Simulation summary

Compound & Symmetry & Method & Energy relative to the composition-weighted average of CaCuTeF and CaAgTeF in their P4/nmm forms [meV atom⁻¹] \\
\hline
tetragonal Ag3CuCa4Te4F4 & I-42m & PBEsol & 10.25 \\